Calculated properties

Crystal & Case & Functional & Remark & Result \\
\hline
hydroxylated monoclinic HfO2(-111), with 2.3 terminal OH and 2.3 bridging OH per nm² & tetrakis(dimethylamido)hafnium adsorbed on a full inhibitor layer of (dimethylamino)trimethylsilane (bound by SiMe3(NMe2) + H* → SiC3H9* + C2H7N; 3.1 per nm²), less one molecule per cell,, 1.31 nm² cell, gas at 10 Pa & transition-state theory on r2SCAN+rVV10 & not checked against measurements; the reference layer relaxed to a lower form; with estimated vibrations & log10 of the equilibrium fractional coverage of the molecular (non-dissociated) precursor state at 250 °C, ignoring its reactions -9.0 \\
amorphous TiO2 with 4.1 OH per nm², carrying the product of O-H* + Ru(cymene)(chd) → O-Ru(cymene)(chd·H)* & H2 adsorbed, 1.46 nm² cell, gas at 10 Pa & transition-state theory on r2SCAN+rVV10 & not checked against measurements; one patch of a glass that a learned potential made & log10 of the equilibrium fractional coverage of the molecular (non-dissociated) precursor state at 250 °C, ignoring its reactions -7.9 \\
clean TiN (100) facet & reaction MoCl5 → MoCl4* + Cl* at a full inhibitor layer of benzenethiol (bound by PhSH → C6H5S* + ½ H2; 2.8 per nm²), at a gas pressure of 10 Pa, in a 1.78 nm² simulation cell & transition-state theory on rev-vdW-DF2//r2SCAN+rVV10 & not checked against measurements; a lower path may exist; from a constrained structure, not a true saddle; the inhibitors move aside, over an unknown barrier; the rate leaves out the wait in a deeper state, so may be far too fast; the top may be a constrained point on the way into the layer; with estimated vibrations & lg(r_net / s⁻¹) per site, competing pathways excluded, T = 250 °C -5.0; lg(r_net / s⁻¹) per site, competing pathways excluded, T = 400 °C -0.7; lg(r_net / s⁻¹) per site, competing pathways excluded, T = 550 °C -0.5 \\
bare Ru(0001) & reaction Ru(C6H6)(chd) → Ru(chd)* + C6H6* (Ru(C6H6)(chd) = (benzene)(1,3-cyclohexadiene)ruthenium) at a full inhibitor layer of bis(dimethylamino)dimethylsilane (bound by SiMe2(NMe2)2 → SiC6H17N2* + ½ H2; 1.9 per nm²), 1.57 nm² cell, gas at 10 Pa & transition-state theory on r2SCAN+rVV10 & not checked against measurements; from a constrained structure, not a true saddle; the inhibitors move aside, over an unknown barrier; the top may be a constrained point on the way into the layer; with estimated vibrations & lg(r_net / s⁻¹) per site, competing pathways excluded, T = 150 °C -9.7; lg(r_net / s⁻¹) per site, competing pathways excluded, T = 250 °C -8.3; lg(r_net / s⁻¹) per site, competing pathways excluded, T = 350 °C -7.3 \\
a-MoO3 surface (4.1 OH nm⁻²) representing the native oxide of molybdenum & tetrakis(dimethylamido)hafnium adsorbed on a full inhibitor layer of bis(dimethylamino)dimethylsilane (bound by SiMe2(NMe2)2 + H* → SiC4H12N* + C2H7N; 2.0 per nm²), supercell area of 1.46 nm² & transition-state theory on optB88-vdW//r2SCAN+rVV10 & not checked against measurements; one patch of a glass that a learned potential made; with estimated vibrations & Arrhenius activation energy of molecular desorption at 250 °C 1.34 eV; common logarithm of k_des in s⁻¹ for the molecularly adsorbed species leaving intact at 150 °C 4.5; common logarithm of k_des in s⁻¹ for the molecularly adsorbed species leaving intact at 250 °C 7.6; common logarithm of k_des in s⁻¹ for the molecularly adsorbed species leaving intact at 350 °C 9.6 \\
β-Si3N4(0001) with 6.0 OH and 6.0 NH per nm², carrying the product of O-H* + Ru(acac)2(CO)2 → O-Ru(acac)(CO)2* + Hacac & H2 adsorbed, at a gas pressure of 10 Pa, in a 1.50 nm² simulation cell & transition-state theory on optB88-vdW//r2SCAN+rVV10 & not checked against measurements; the precursor's own reaction is doubtful; the slab has a lower form & log10 of the equilibrium fractional coverage of the molecular (non-dissociated) precursor state at 250 °C, ignoring its reactions -8.2 \\
SiOCH, modeled as methylated amorphous SiO2 with 2.8 Si-CH3 and 1.4 OH per nm² & reaction [C2H3O2]* + CoCp(CO)2 → [C2H3O2]Co(C5H5)(CO)* + CO (CoCp(CO)2 = dicarbonyl(cyclopentadienyl)cobalt) at a full inhibitor layer of acetic acid (bound by AcOH + OH* → C2H3O2* + H2O; 0.7 per nm²), supercell area of 1.45 nm² & rev-vdW-DF2//r2SCAN+rVV10 & not checked against measurements; one patch of a glass that a learned potential made; the slab may have a lower form & TS energy relative to separated reactants 1.64 eV; transition-state energy relative to the adsorbed state 2.22 eV; reaction energy before product desorption, relative to the separated reactants 1.20 eV; net reaction energy with reactants and products at infinite separation 1.41 eV \\
wz-CoO(0001) with 5.7 bridging OH nm⁻², as a model of the native oxide on cobalt & reaction C4H12NSi* + H2 → C4H13NSi + H* at a full inhibitor layer of bis(dimethylamino)dimethylsilane (bound by SiMe2(NMe2)2 + H* → SiC4H12N* + C2H7N; 2.8 per nm²), at a gas pressure of 10 Pa, in a 1.40 nm² simulation cell & transition-state theory on r2SCAN+rVV10 & this method missed its lab check on layers' densities and losses; a higher saddle may lie on the way; with estimated vibrations & lg(r_net / s⁻¹) per site, competing pathways excluded, T = 150 °C -24.6; lg(r_net / s⁻¹) per site, competing pathways excluded, T = 250 °C -19.4; lg(r_net / s⁻¹) per site, competing pathways excluded, T = 350 °C -15.8; lg(r_net / s⁻¹) per site, competing pathways excluded, T = 450 °C -13.2 \\
bare Cu(110) & reaction MoO2Cl2 → MoO2Cl* + Cl* at a full inhibitor layer of butanethiol (bound by BuSH → C4H9S* + ½ H2; 5.6 per nm²), 1.08 nm² cell, gas at 10 Pa & transition-state theory on rev-vdW-DF2//r2SCAN+rVV10 & not checked against measurements; from a constrained structure, not a true saddle; the inhibitors move aside, over an unknown barrier; the top may be a constrained point on the way into the layer; with estimated vibrations & Arrhenius activation energy of the surface reaction starting from the adsorbed state at 400 °C 2.22 eV; common logarithm of the forward reaction rate coefficient (per second, from the adsorbed state) at 400 °C -4.4; log10(k_rev/s⁻¹) at 400 °C -0.9; log10(forward TOF / s⁻¹) at 400 °C, without the back reaction -14.9 \\
bare cubic TaN(100), distorted & aniline adsorbed, supercell area of 1.54 nm² & rev-vdW-DF2//r2SCAN+rVV10 & not checked against measurements; a structure isn't fully relaxed; its electronic state is in doubt; the ideal slab's distortion is peculiar to this cell & adsorption energy for molecular (undissociated) adsorption, negative if favorable -2.13 eV \\
amorphous Al2O3 with 7.2 OH per nm² & reaction O-H* + ZnEt2 → O-ZnEt* + C2H6 (ZnEt2 = diethylzinc) at a full inhibitor layer of aniline (bound by aniline + OH* → C6H6N* + H2O; 4.5 per nm²), less one molecule per cell,, 1.11 nm² cell, gas at 10 Pa & transition-state theory on ωB97M-V//r2SCAN+rVV10 & not checked against measurements; one patch of a glass that a learned potential made; the slab has a lower form; with estimated vibrations & log10(k_rev/s⁻¹) at 250 °C -4.4; lg of the reactive collision probability at the surface at 250 °C -8.7 \\
amorphous WO3 with 4.1 OH per nm² (a model of tungsten's native oxide), carrying the product of O-H* + MoCp2H2 → O-MoH2(C5H5)* + CpH & H2 adsorbed, supercell area of 1.46 nm² & optB88-vdW//r2SCAN+rVV10 & not checked against measurements; one patch of a glass that a learned potential made & adsorption energy for molecular (undissociated) adsorption, negative if favorable -0.12 eV \\